DFT results

hexagonal CoMoAs2 [P6_3/mmc, no. 194]
functional: MACE-MPA-0 (machine-learned potential)
elastic stiffness c44: 126.3 GPa
Poisson's ratio (Voigt–Reuss–Hill average): 0.289
speed of sound (longitudinal, polycrystalline): 5.967 km/s
transverse elastic wave velocity in the polycrystal: 3.252 km/s
Debye temperature Θ_D from the average sound velocity: 437.0 K